DFT results

reaction Rh(EtCp)(chd)* → Rh(EtCp)* + chd* on Rh(111) precovered with 10.2 H per nm², 1.57 nm² cell, chd: 1,3-cyclohexadiene by r²SCAN+rVV10//rev-vdW-DF2 (remark: the same calculation in rev-vdW-DF2 missed its lab check on clean surfaces' barriers; the energy of spin polarization is rev-vdW-DF2's; DFT didn't follow the whole path; the slab's lower magnetic state isn't used; it binds differently on the clean surface) → energy of the transition state less that on the clean surface, both relative to the gas 0.22 eV
elementary step TaI5* → TaI4* + I* on the Al termination of Al3Ta(110) at 17.2 nm⁻² H precoverage, 1.4 nm² cell by r²SCAN+rVV10//rev-vdW-DF2 (remark: the same calculation in rev-vdW-DF2 missed its lab check on clean surfaces' barriers; the surface itself rearranges; the search may have missed a lower arrangement of the layer; may include a further rebuilding of the surface; it binds differently on the clean surface) → energy of the transition state less that on the clean surface, both relative to the gas 0.41 eV